DFT results

SrS2 in I4/mcm was studied in a calculation of effective masses (r2SCAN on HSE06+D3's structure, without spin-orbit coupling), where its hole mass in the lightest direction equals 0.38 mₑ, its hole mass in the heaviest direction equals 2.25 mₑ, its holes' distance to the next band at their edge equals 1.29 eV, its electrons' least distance to the next band, among the states near their edge equals 0.51 eV and its holes' least distance to the next band, among the states near their edge equals 1.18 eV.
Within a calculation of effective masses (r2SCAN on HSE06's structure, without spin-orbit coupling), chalcopyrite ZnGeN2 is found to have a hole mass in the lightest direction of 0.62 mₑ, a hole mass in the heaviest direction of 1.08 mₑ, a holes' distance to the next band at their edge of 0.17 eV, an electrons' least distance to the next band, among the states near their edge of 1.55 eV and a holes' least distance to the next band, among the states near their edge of 0.09 eV.
Within a calculation of effective masses (r2SCAN on HSE06's structure, without spin-orbit coupling), BiAlTeO6 in P-31c is found to have a hole mass in the lightest direction of 0.46 mₑ, a hole mass in the heaviest direction of 0.84 mₑ, a holes' distance to the next band at their edge of 1.33 eV, an electrons' least distance to the next band, among the states near their edge of 0.91 eV, a holes' least distance to the next band, among the states near their edge of 1.12 eV and a distance from the electrons' edge to the other spin's of 0.00 eV.
Within a calculation of effective masses (r2SCAN on HSE06's structure, without spin-orbit coupling), InSeBr in R3m is found to have a hole mass in the lightest direction of 0.86 mₑ, a holes' distance to the next band at their edge of 0.00 eV, an electrons' least distance to the next band, among the states near their edge of 2.82 eV, a holes' least distance to the next band, among the states near their edge of 0.00 eV and a mean mass of the heavier carrier in r2SCAN of 1.29 mₑ.
Within a calculation of effective masses (r2SCAN on HSE06's structure, without spin-orbit coupling), Sr3SnSeS3 in Cm is found to have a hole mass in the lightest direction of 0.10 mₑ, a hole mass in the heaviest direction of 0.29 mₑ, a holes' distance to the next band at their edge of 2.46 eV, an electrons' least distance to the next band, among the states near their edge of 0.14 eV, a holes' least distance to the next band, among the states near their edge of 2.37 eV and a distance from the electrons' edge to the other spin's of 0.00 eV.
PbLuCuSe3 in Cmcm was studied in a calculation of effective masses (r2SCAN on HSE06's structure, without spin-orbit coupling), where its hole mass in the lightest direction equals 0.45 mₑ, its hole mass in the heaviest direction equals 2.01 mₑ, its holes' distance to the next band at their edge equals 0.17 eV, its electrons' least distance to the next band, among the states near their edge equals 0.27 eV, its holes' least distance to the next band, among the states near their edge equals 0.02 eV and its mean mass of the heavier carrier in r2SCAN equals 0.89 mₑ.
In3AsSe2S in R3m was studied in a calculation of effective masses (r2SCAN on HSE06+D3's structure, without spin-orbit coupling), where its hole mass in the lightest direction equals 0.49 mₑ, its hole mass in the heaviest direction equals 24.97 mₑ, its holes' distance to the next band at their edge equals 0.00 eV, its electrons' least distance to the next band, among the states near their edge equals 1.52 eV and its holes' least distance to the next band, among the states near their edge equals 0.00 eV.
spinel Mg2GeO4 was studied in a calculation of effective masses (r2SCAN on HSE06's structure, without spin-orbit coupling), where its hole mass in the lightest direction equals 2.55 mₑ, its hole mass in the heaviest direction equals 2.55 mₑ, its holes' distance to the next band at their edge equals 0.00 eV, its electrons' least distance to the next band, among the states near their edge equals 1.47 eV and its holes' least distance to the next band, among the states near their edge equals 0.00 eV.
Li5AgAs2 in Pmmn was studied in a calculation of effective masses (r2SCAN on HSE06's structure, without spin-orbit coupling), where its hole mass in the lightest direction equals 0.11 mₑ, its hole mass in the heaviest direction equals 3.01 mₑ, its holes' distance to the next band at their edge equals 0.20 eV, its electrons' least distance to the next band, among the states near their edge equals 1.45 eV, its holes' least distance to the next band, among the states near their edge equals 0.07 eV and its mean mass of the heavier carrier in r2SCAN equals 0.30 mₑ.
Within a calculation of effective masses (r2SCAN on HSE06's structure, without spin-orbit coupling), Na2SnTeO6 in R-3 is found to have a hole mass in the lightest direction of 1.88 mₑ, a hole mass in the heaviest direction of 4.41 mₑ, a holes' distance to the next band at their edge of 0.00 eV, an electrons' least distance to the next band, among the states near their edge of 5.00 eV and a holes' least distance to the next band, among the states near their edge of 0.00 eV.
Within a calculation of effective masses (r2SCAN on HSE06's structure, without spin-orbit coupling), Be4TeO7 in F-43m is found to have a hole mass in the lightest direction of 2.57 mₑ, a hole mass in the heaviest direction of 2.57 mₑ, a holes' distance to the next band at their edge of 0.00 eV, an electrons' least distance to the next band, among the states near their edge of 5.00 eV and a holes' least distance to the next band, among the states near their edge of 0.00 eV.
Within a calculation of effective masses (r2SCAN on HSE06's structure, without spin-orbit coupling), Li5AsSe4Br2 in Amm2 is found to have a hole mass in the lightest direction of 0.83 mₑ, a hole mass in the heaviest direction of 4.30 mₑ, a holes' distance to the next band at their edge of 0.56 eV, an electrons' least distance to the next band, among the states near their edge of 1.92 eV, a holes' least distance to the next band, among the states near their edge of 0.31 eV and a mean mass of the heavier carrier in r2SCAN of 1.74 mₑ.
Li8GeO6 in R-3 was studied in a calculation of effective masses (r2SCAN on HSE06's structure, without spin-orbit coupling), where its hole mass in the lightest direction equals 3.07 mₑ, its hole mass in the heaviest direction equals 5.19 mₑ, its holes' distance to the next band at their edge equals 0.09 eV, its electrons' least distance to the next band, among the states near their edge equals 3.14 eV and its holes' least distance to the next band, among the states near their edge equals 0.00 eV.
Within a calculation of effective masses (r2SCAN on HSE06's structure, without spin-orbit coupling), BaSrHfZrO6 in F-43m is found to have a hole mass in the lightest direction of 2.03 mₑ, a hole mass in the heaviest direction of 2.03 mₑ, a holes' distance to the next band at their edge of 0.00 eV, an electrons' least distance to the next band, among the states near their edge of 0.00 eV and a holes' least distance to the next band, among the states near their edge of 0.00 eV.
RhPS in Pca21 was studied in a calculation of effective masses (r2SCAN on HSE06's structure, without spin-orbit coupling), where its hole mass in the lightest direction equals 0.58 mₑ, its hole mass in the heaviest direction equals 0.64 mₑ, its holes' distance to the next band at their edge equals 0.29 eV, its electrons' least distance to the next band, among the states near their edge equals 0.09 eV, its holes' least distance to the next band, among the states near their edge equals 0.00 eV and its distance from the electrons' edge to the other spin's equals 0.00 eV.
Within a calculation of effective masses (r2SCAN on HSE06's structure, without spin-orbit coupling), SiSeS in I212121 is found to have a hole mass in the lightest direction of 0.88 mₑ, a hole mass in the heaviest direction of 3.38 mₑ, a density-of-states mass of the holes of 2.35 mₑ, a holes' distance to the next band at their edge of 0.88 eV and a holes' least distance to the next band, among the states near their edge of 0.57 eV.